First-principles data

We ran HSE06 on LiScRhSb (space group No. 216) and found that its theoretical widest gap in the density of states around EF is 1.323 eV and its theoretical E_LUMO − E_HOMO is 1.323 eV.